First-principles data

According to r²SCANh, calcium ferrite-type SrSm2O4 has a heat of formation of -3.52 eV/atom.